First-principles data

With DFT (PBEsol), we obtain for CrAu$_{3}$ (Pm$\bar{3}$m) (+2% biaxial strain in the (001) plane, other dimensions held) a density of states within about 0.2 eV of the Fermi level of 0.471 states/eV per atom, a mean Fermi velocity of 5.082 10⁵ m/s, a spin polarisation near the Fermi level of 3.82 %, a largest spin moment on one atom of 3.713 μB, a magnetocrystalline anisotropy (positive for an easy axis) of -0.031 meV/atom and a magnetocrystalline anisotropy per volume (positive for an easy axis) of -0.287 MJ/m³.

Calculations on LaYO$_{2}$Te (I4mm) (-0.8% biaxial strain in the (001) plane) with r2SCAN+rVV10 yield a volume of 20.3 Å³ per atom.

With DFT (PBEsol), we obtain for Cr$_{4}$Fe$_{2}$AlGa (Pmmn) (-3% biaxial strain in the (010) plane) an energy relative to the unstrained cell of 33.13 meV/atom and a mean in-plane stress, positive in tension of -16.55 GPa.

Calculations on Hf$_{6}$Sn$_{2}$As (P$\bar{6}$2m) with DFT (PBEsol) yield a volume of 20.5 Å³ per atom.